Relaxed structures from a DFT study of W on Si's site at the C core of the Lomer edge dislocation in SiC (F-43m)

They can include metastable forms and reference structures, such as a clean host or a free molecule. Learned potentials proposed many of the starting structures, and made any amorphous part.

The defect in the dipole's cell (C280Si279W, charge +2), relaxed in r2SCAN:
560
Lattice="15.3561 -15.482 -1.5404 15.3562 15.482 1.5401 0 0 12.3218" pbc="T T T"
Si 15.316 -13.821 0
C 13.916 -12.654 0
C 16.966 -12.728 0
Si 18.819 -9.451 -0.001
Si 15.743 -9.4 0
Si 12.736 -9.317 0
Si 9.729 -9.202 0
C 20.428 -8.359 -0.002
C 14.275 -8.265 0
C 17.31 -8.308 -0.001
C 8.187 -8.194 0
C 11.271 -8.206 0
Si 6.65 -5.16 0
Si 9.725 -5.16 0
Si 12.732 -5.072 0
Si 15.723 -4.992 -0.001
Si 18.798 -4.96 -0.003
Si 21.906 -4.927 0
Si 25.181 -4.927 0
C 8.187 -4.175 0
C 5.178 -4.058 0
C 11.196 -4.058 0
C 14.163 -3.906 0
C 17.21 -3.862 0
C 20.329 -3.795 -0.001
C 26.758 -3.795 -0.001
C 23.544 -3.716 0.022
Si 7.038 -1.039 0
Si 9.337 -1.039 0
Si 4.178 -0.679 0
Si 12.197 -0.679 0
Si 1.129 -0.584 -0.001
Si 15.246 -0.584 -0.001
Si 18.341 -0.514 -0.004
Si 28.746 -0.514 -0.004
Si 21.51 -0.318 -0.031
Si 25.578 -0.318 -0.031
C 15.066 -14.909 1.54
Si 14.073 -11.563 1.541
Si 17.12 -11.636 1.54
C 18.756 -10.564 1.54
C 15.662 -10.492 1.54
C 12.677 -10.374 1.54
Si 8.188 -7.18 1.54
Si 11.271 -7.184 1.54
Si 14.282 -7.197 1.54
Si 17.314 -7.2 1.54
Si 20.413 -7.226 1.54
C 6.641 -6.175 1.54
C 9.734 -6.175 1.54
C 12.777 -6.118 1.54
C 15.785 -6.084 1.54
C 18.861 -6.08 1.54
C 21.981 -6.049 1.54
Si 8.187 -3.173 1.54
Si 5.252 -3.016 1.54
Si 11.123 -3.016 1.54
Si 14.035 -2.823 1.54
Si 17.079 -2.764 1.54
Si 20.201 -2.685 1.54
Si 26.886 -2.685 1.54
W 23.544 -2.451 1.54
C 6.771 -2.047 1.54
C 9.604 -2.047 1.54
C 3.929 -1.758 1.54
C 12.445 -1.758 1.54
C 15.462 -1.671 1.54
C 18.548 -1.613 1.54
C 28.539 -1.613 1.54
C 21.726 -1.461 1.54
C 25.362 -1.46 1.54
Si 6.232 1.432 1.54
Si 10.143 1.432 1.54
Si 3.046 1.595 1.54
Si 13.328 1.595 1.54
Si 16.415 1.661 1.54
Si 19.433 1.768 1.54
Si 27.655 1.768 1.54
Si 22.254 2.1 1.54
Si 24.833 2.1 1.54
C 8.187 2.408 1.54
C 4.777 2.654 1.54
C 11.598 2.653 1.54
C 14.765 2.754 1.54
C 17.815 2.827 1.54
C 20.7 3.049 1.54
C 26.388 3.049 1.54
C 23.544 3.328 1.54
Si 6.618 5.935 1.54
Si 9.756 5.935 1.54
Si 12.912 6.031 1.539
Si 15.988 6.082 1.54
Si 18.995 6.165 1.54
Si 22.002 6.28 1.54
C 8.187 7.107 1.54
C 11.303 7.123 1.539
C 14.421 7.174 1.54
C 17.456 7.217 1.54
C 20.461 7.276 1.54
Si 19 10.41 1.54
Si 12.933 10.522 1.538
Si 16.008 10.489 1.54
C 14.521 11.62 1.54
C 17.568 11.575 1.54
Si 15.316 -13.821 3.082
C 13.917 -12.653 3.081
C 16.966 -12.728 3.081
Si 18.819 -9.451 3.081
Si 15.743 -9.4 3.081
Si 12.736 -9.317 3.081
Si 9.729 -9.202 3.081
C 20.428 -8.359 3.082
C 14.275 -8.265 3.081
C 17.31 -8.308 3.081
C 8.187 -8.194 3.081
C 11.271 -8.206 3.081
Si 6.65 -5.16 3.081
Si 9.725 -5.16 3.081
Si 12.731 -5.072 3.081
Si 15.723 -4.992 3.081
Si 18.798 -4.96 3.083
Si 21.906 -4.927 3.08
Si 25.181 -4.927 3.08
C 8.187 -4.175 3.081
C 5.178 -4.058 3.081
C 11.196 -4.058 3.08
C 14.163 -3.907 3.081
C 17.21 -3.862 3.081
C 20.329 -3.795 3.082
C 26.758 -3.795 3.082
C 23.544 -3.716 3.058
Si 7.038 -1.038 3.081
Si 9.337 -1.039 3.081
Si 4.178 -0.679 3.081
Si 12.197 -0.679 3.081
Si 1.129 -0.584 3.081
Si 15.246 -0.584 3.081
Si 18.341 -0.514 3.085
Si 28.746 -0.514 3.085
Si 21.51 -0.318 3.111
Si 25.578 -0.319 3.111
C 5.894 0.377 3.08
C 10.48 0.376 3.081
C 2.796 0.513 3.081
C 13.578 0.513 3.08
C 16.665 0.573 3.08
C 19.754 0.675 3.083
C 27.334 0.676 3.083
C 22.729 1.068 3.075
C 24.358 1.068 3.075
Si 8.187 3.57 3.081
Si 4.903 3.756 3.081
Si 11.471 3.755 3.081
Si 14.612 3.846 3.081
Si 17.658 3.919 3.081
Si 20.608 4.106 3.081
Si 26.479 4.106 3.081
Si 23.544 4.297 3.081
C 6.595 4.78 3.08
C 9.78 4.78 3.08
C 12.975 4.917 3.081
C 16.069 4.99 3.08
C 19.054 5.108 3.08
C 22.013 5.271 3.08
C 25.075 5.272 3.08
Si 8.187 8.252 3.081
Si 11.318 8.256 3.08
Si 14.417 8.282 3.081
Si 17.449 8.285 3.081
Si 20.46 8.298 3.08
C 9.75 9.432 3.081
C 12.87 9.402 3.08
C 15.946 9.398 3.081
C 18.954 9.364 3.081
Si 14.652 12.718 3.081
Si 17.696 12.659 3.081
C 16.269 13.811 3.081
C 15.066 -14.909 4.621
Si 14.074 -11.562 4.622
Si 17.12 -11.635 4.621
C 18.757 -10.564 4.622
C 15.663 -10.491 4.621
C 12.678 -10.374 4.621
Si 8.188 -7.18 4.621
Si 11.271 -7.184 4.621
Si 14.283 -7.197 4.621
Si 17.316 -7.198 4.622
Si 20.42 -7.216 4.623
Si 23.544 -7.219 4.621
C 6.641 -6.175 4.621
C 9.734 -6.175 4.621
C 12.777 -6.118 4.621
C 15.786 -6.083 4.621
C 18.863 -6.078 4.622
C 21.985 -6.039 4.623
Si 8.187 -3.173 4.621
Si 5.252 -3.016 4.621
Si 11.123 -3.016 4.621
Si 14.037 -2.823 4.621
Si 17.088 -2.76 4.622
Si 20.241 -2.666 4.627
Si 26.847 -2.666 4.627
C 6.771 -2.047 4.621
C 9.604 -2.047 4.621
C 3.929 -1.759 4.621
C 12.446 -1.758 4.621
C 15.464 -1.672 4.621
C 18.558 -1.613 4.62
C 28.53 -1.613 4.62
C 21.761 -1.468 4.62
C 25.326 -1.468 4.62
Si 6.232 1.432 4.621
Si 10.143 1.432 4.621
Si 3.047 1.595 4.621
Si 13.328 1.595 4.621
Si 16.415 1.661 4.622
Si 19.432 1.767 4.628
Si 27.656 1.767 4.628
Si 22.254 2.096 4.627
Si 24.834 2.096 4.627
C 8.187 2.408 4.621
C 4.777 2.654 4.621
C 11.598 2.653 4.621
C 14.765 2.754 4.621
C 17.815 2.828 4.621
C 20.7 3.049 4.62
C 26.387 3.049 4.62
C 23.544 3.326 4.619
Si 6.618 5.935 4.621
Si 9.756 5.935 4.621
Si 12.912 6.031 4.622
Si 15.988 6.082 4.621
Si 18.995 6.165 4.621
Si 22.002 6.28 4.621
C 8.188 7.107 4.621
C 11.303 7.123 4.622
C 14.421 7.174 4.621
C 17.456 7.217 4.621
C 20.461 7.276 4.621
Si 19 10.41 4.621
Si 12.933 10.522 4.623
Si 16.008 10.489 4.621
C 14.521 11.62 4.621
C 17.568 11.575 4.621
Si 23.544 -2.468 4.651
C 23.544 -3.684 6.148
Si 15.315 -13.821 6.161
C 13.916 -12.653 6.161
C 16.966 -12.728 6.161
Si 15.744 -9.399 6.161
Si 18.822 -9.447 6.162
Si 12.737 -9.317 6.161
Si 9.729 -9.203 6.161
C 20.431 -8.354 6.163
C 14.276 -8.265 6.161
C 17.312 -8.306 6.162
C 8.187 -8.194 6.161
C 11.271 -8.206 6.161
Si 6.65 -5.16 6.161
Si 9.725 -5.16 6.161
Si 12.733 -5.071 6.161
Si 15.726 -4.99 6.161
Si 18.812 -4.951 6.162
Si 21.956 -4.877 6.161
Si 25.131 -4.877 6.161
C 8.187 -4.175 6.161
C 5.178 -4.058 6.161
C 11.197 -4.058 6.161
C 14.164 -3.907 6.161
C 17.213 -3.861 6.161
C 20.337 -3.789 6.16
C 26.751 -3.79 6.161
Si 7.038 -1.039 6.161
Si 9.337 -1.039 6.161
Si 4.177 -0.679 6.161
Si 12.197 -0.679 6.161
Si 1.128 -0.584 6.162
Si 15.247 -0.584 6.162
Si 18.348 -0.514 6.163
Si 28.74 -0.514 6.163
Si 21.536 -0.347 6.171
Si 25.551 -0.347 6.171
C 5.895 0.376 6.161
C 10.48 0.376 6.161
C 2.796 0.513 6.161
C 13.578 0.513 6.161
C 16.666 0.573 6.161
C 19.759 0.673 6.162
C 27.329 0.673 6.162
C 22.726 1.07 6.161
C 24.361 1.07 6.161
Si 8.187 3.571 6.162
Si 4.904 3.757 6.162
Si 11.471 3.756 6.162
Si 14.611 3.847 6.162
Si 17.657 3.919 6.162
Si 20.608 4.106 6.162
Si 26.479 4.106 6.162
Si 23.544 4.295 6.162
C 6.595 4.782 6.162
C 9.78 4.781 6.162
C 12.974 4.918 6.162
C 16.068 4.991 6.161
C 19.054 5.108 6.161
C 22.013 5.271 6.16
C 25.074 5.271 6.16
Si 11.311 8.265 6.163
Si 14.415 8.283 6.162
Si 17.448 8.285 6.161
Si 20.46 8.298 6.161
C 9.746 9.443 6.163
C 12.868 9.404 6.162
C 15.945 9.398 6.161
C 18.954 9.364 6.161
Si 14.643 12.722 6.163
Si 17.693 12.659 6.161
C 16.266 13.811 6.161
C 15.066 -14.909 7.701
Si 14.074 -11.562 7.7
Si 17.121 -11.635 7.701
C 18.758 -10.563 7.701
C 15.663 -10.491 7.701
C 12.678 -10.374 7.701
Si 8.188 -7.18 7.701
Si 11.272 -7.184 7.701
Si 14.284 -7.196 7.701
Si 17.32 -7.195 7.701
Si 20.43 -7.205 7.701
Si 23.544 -7.208 7.701
C 6.641 -6.175 7.701
C 9.734 -6.175 7.701
C 12.778 -6.118 7.701
C 15.787 -6.083 7.701
C 18.866 -6.075 7.701
C 21.99 -6.028 7.701
Si 8.187 -3.173 7.701
Si 5.252 -3.016 7.701
Si 11.123 -3.016 7.701
Si 14.038 -2.822 7.701
Si 17.09 -2.76 7.701
Si 20.247 -2.664 7.701
Si 26.841 -2.664 7.701
Si 23.544 -2.512 7.701
C 6.771 -2.047 7.701
C 9.604 -2.047 7.701
C 3.929 -1.759 7.701
C 12.446 -1.759 7.701
C 15.465 -1.672 7.701
C 18.558 -1.612 7.701
C 28.529 -1.613 7.701
C 21.768 -1.476 7.701
C 25.32 -1.476 7.701
Si 6.232 1.432 7.701
Si 10.143 1.432 7.701
Si 3.047 1.595 7.701
Si 13.328 1.595 7.701
Si 16.416 1.661 7.701
Si 19.434 1.764 7.701
Si 27.653 1.764 7.701
Si 22.254 2.095 7.701
Si 24.833 2.095 7.701
C 8.187 2.408 7.701
C 4.777 2.654 7.702
C 11.597 2.654 7.702
C 14.765 2.754 7.701
C 17.815 2.828 7.701
C 20.7 3.049 7.701
C 26.387 3.049 7.701
C 23.544 3.326 7.701
Si 6.62 5.94 7.702
Si 9.755 5.94 7.702
Si 12.909 6.034 7.702
Si 15.987 6.083 7.702
Si 18.995 6.165 7.701
Si 22.002 6.279 7.701
C 8.187 7.113 7.702
C 11.3 7.128 7.703
C 14.419 7.175 7.702
C 17.455 7.217 7.701
C 20.461 7.275 7.701
Si 18.998 10.411 7.701
Si 12.92 10.531 7.703
Si 16.005 10.491 7.702
C 14.518 11.621 7.701
C 17.567 11.575 7.701
Si 15.316 -13.821 9.24
C 13.917 -12.653 9.241
C 16.966 -12.728 9.241
Si 15.744 -9.399 9.241
Si 18.822 -9.447 9.24
Si 12.737 -9.317 9.241
Si 9.729 -9.202 9.241
C 20.431 -8.354 9.24
C 14.276 -8.265 9.241
C 17.312 -8.306 9.241
C 8.187 -8.194 9.241
C 11.271 -8.206 9.241
Si 6.65 -5.16 9.241
Si 9.725 -5.16 9.241
Si 12.733 -5.071 9.241
Si 15.726 -4.99 9.241
Si 18.812 -4.951 9.24
Si 21.956 -4.877 9.241
Si 25.131 -4.877 9.241
C 8.187 -4.175 9.241
C 5.178 -4.058 9.241
C 11.197 -4.058 9.241
C 14.164 -3.907 9.241
C 17.213 -3.861 9.241
C 20.337 -3.789 9.242
C 26.751 -3.79 9.242
Si 7.038 -1.039 9.241
Si 9.337 -1.039 9.241
Si 4.177 -0.679 9.241
Si 12.197 -0.679 9.241
Si 1.128 -0.584 9.241
Si 15.247 -0.584 9.241
Si 18.348 -0.514 9.239
Si 28.74 -0.514 9.239
Si 21.536 -0.347 9.232
Si 25.551 -0.347 9.232
C 5.895 0.376 9.241
C 10.48 0.376 9.242
C 2.797 0.513 9.242
C 13.578 0.513 9.241
C 16.666 0.573 9.241
C 19.759 0.673 9.24
C 27.329 0.673 9.24
C 22.726 1.07 9.241
C 24.361 1.07 9.241
Si 8.187 3.572 9.241
Si 4.905 3.758 9.241
Si 11.47 3.757 9.241
Si 14.61 3.847 9.241
Si 17.657 3.92 9.24
Si 20.608 4.106 9.24
Si 26.479 4.106 9.24
Si 23.544 4.295 9.241
C 6.596 4.783 9.242
C 9.779 4.783 9.242
C 12.973 4.919 9.242
C 16.068 4.991 9.241
C 19.053 5.108 9.242
C 22.013 5.271 9.242
C 25.075 5.271 9.242
Si 11.301 8.277 9.241
Si 14.411 8.286 9.242
Si 17.447 8.286 9.241
Si 20.459 8.298 9.241
C 12.865 9.407 9.241
C 15.944 9.399 9.241
C 18.953 9.364 9.241
C 9.741 9.454 9.241
Si 14.641 12.722 9.241
Si 17.693 12.66 9.241
C 16.266 13.81 9.241
C 23.544 -3.684 9.255
C 15.066 -14.909 10.781
Si 14.073 -11.562 10.781
Si 17.12 -11.635 10.781
C 18.757 -10.564 10.781
C 15.663 -10.492 10.781
C 12.678 -10.374 10.781
Si 8.188 -7.18 10.782
Si 11.271 -7.184 10.781
Si 14.283 -7.197 10.781
Si 17.316 -7.198 10.78
Si 20.42 -7.217 10.779
Si 23.544 -7.219 10.781
C 6.641 -6.175 10.782
C 9.734 -6.175 10.782
C 12.777 -6.118 10.782
C 15.786 -6.083 10.781
C 18.863 -6.078 10.78
C 21.985 -6.039 10.779
Si 8.187 -3.173 10.782
Si 5.252 -3.016 10.782
Si 11.123 -3.016 10.781
Si 14.037 -2.823 10.781
Si 17.088 -2.761 10.78
Si 20.241 -2.666 10.775
Si 26.847 -2.666 10.775
Si 23.544 -2.468 10.751
C 6.771 -2.047 10.782
C 9.604 -2.047 10.782
C 3.929 -1.759 10.782
C 12.446 -1.759 10.782
C 15.465 -1.672 10.781
C 18.558 -1.613 10.782
C 28.53 -1.613 10.782
C 21.761 -1.468 10.782
C 25.326 -1.468 10.782
Si 6.232 1.432 10.781
Si 10.143 1.432 10.781
Si 3.047 1.595 10.781
Si 13.328 1.595 10.781
Si 16.415 1.661 10.78
Si 19.432 1.767 10.774
Si 27.656 1.767 10.774
Si 22.254 2.096 10.775
Si 24.834 2.096 10.775
C 8.187 2.408 10.781
C 4.777 2.654 10.781
C 11.597 2.654 10.781
C 14.765 2.754 10.781
C 17.814 2.828 10.781
C 20.7 3.048 10.782
C 26.387 3.049 10.782
C 23.544 3.326 10.783
Si 6.62 5.94 10.781
Si 9.755 5.94 10.781
Si 12.909 6.034 10.781
Si 15.987 6.083 10.781
Si 18.994 6.165 10.781
Si 22.002 6.28 10.781
C 8.188 7.113 10.781
C 11.3 7.128 10.78
C 14.419 7.175 10.781
C 17.455 7.217 10.781
C 20.46 7.276 10.782
Si 18.998 10.411 10.781
Si 12.92 10.531 10.78
Si 16.005 10.491 10.781
C 14.518 11.621 10.782
C 17.567 11.575 10.782
C 5.895 0.376 12.322
C 10.48 0.376 12.322
C 2.796 0.513 12.322
C 13.578 0.513 12.322
C 16.665 0.573 12.322
C 19.754 0.675 12.319
C 27.334 0.675 12.319
C 22.729 1.068 12.327
C 24.358 1.068 12.327
Si 8.187 3.571 12.321
Si 4.904 3.757 12.321
Si 11.471 3.756 12.321
Si 14.611 3.846 12.321
Si 17.658 3.919 12.321
Si 20.608 4.106 12.321
Si 26.479 4.106 12.321
Si 23.544 4.297 12.321
C 6.595 4.781 12.321
C 9.78 4.781 12.321
C 12.974 4.918 12.321
C 16.069 4.99 12.322
C 19.054 5.108 12.322
C 22.013 5.271 12.322
C 25.075 5.272 12.322
Si 11.311 8.265 12.32
Si 14.415 8.283 12.321
Si 17.448 8.285 12.321
Si 20.46 8.298 12.322
C 9.746 9.443 12.319
C 12.868 9.404 12.321
C 15.945 9.398 12.322
C 18.954 9.364 12.322
Si 14.643 12.721 12.32
Si 17.693 12.659 12.321
C 16.266 13.81 12.322
